First-principles data

## Ti₂NbTe₆ in C2/m, #12
r2SCAN+D3(BJ) results
mean distance from Ti to its 6 nearest neighbours: 2.762 Å

## MgYAl₄ in Immm, #71
r2SCAN+rVV10 results
calculated band gap: 0.00 eV

## HfTaC₂(110) surface in P4/nmm, #129, 11.3 Å film
MACE-MPA-0 (machine-learned potential) results
surface energy: 1.92 J/m2

## LaTa₆Sn₆ in P6/mmm, #191, neutral vacancy on the Sn sublattice (VSn) (site 3 of 3), 26-atom cell, from the pure elements
PET-OMat-S (machine-learned potential) results
defect formation energy: 3.05 eV

## CuClI in P-1, (100) surface, 12.1 Å film
DFT-r2SCAN results
surface energy: 0.26 J/m2

## YZrP₂ in R3̄m, #166
r2SCAN+D3(BJ) results
volume: 20.1 Å³/atom

## BaPdZnAl in R3m, (11-20) surface, 8.7 Å film
WC results
remark: doubtful
density of states within about 0.2 eV of the Fermi level: 0.741 states/eV per atom

## PtCu3 in Pm-3m, Sn substituting for Pt, 1 in 8
optB86b-vdW results
remark: doubtful: it includes the strain energy of another functional's geometry
substitution energy: 0.15 eV

## Bi2Te3-type In2Te3 in R-3m, Se substituting for Te (6-fold site), 1 in 21
SevenNet-l3i5 (machine-learned potential) results
remark: doubtful: it includes the strain energy of another functional's geometry
substitution energy: -0.23 eV

## Hf₂Ge in I4/mcm, #140
DFT-r2SCAN results
density of states within about 0.4 eV of the Fermi level: 0.416 states/eV per atom

## Cu₂HgSiSeTe₃ in Cm, #8, Cd on the Hg site (CdHg), 1 in 4
DFT-PBEsol results
substitution energy: -0.46 eV

## YTlSSe(112̄0) surface in P6₃mc, #186, 4.0 Å film
TM results
electron affinity: 2.81 eV

## chalcopyrite BeCN2 in I-42d
SG4 results
mean electron mass: 0.38 m_e

## NbCo2B2 in Cmc21, (010) surface, 4.7 Å film
DFT-PBEsol results
density of states within about 0.2 eV of the Fermi level: 0.832 states/eV per atom

## HfRe₂ in P6₃/mmc, #194
AM05 results
remark: doubtful: it includes the strain energy of another functional's geometry
energy of formation: -0.38 eV/atom

## HfCu4Al in F-43m, Ni substituting for Cu, 1 in 16
DFT-PBEsol results
substitution energy: -0.71 eV